Q: What does PBEsol on HSE06 geometries give for Nb on Si's site in zinc-blende SiGe (space group F-43m) (an ordered alloy, charge -1, spin 1, about Td symmetry, nucleus: Nb with 4 Ge at 2.53 Å, part of the defect and with the most spin) (remark: transition-metal guests' couplings missed their lab check; the orbital term is left out, and may be large)?
A: The anisotropic hyperfine constant b of ⁹³Nb (A∥ = a + 2b) is 0.00 MHz.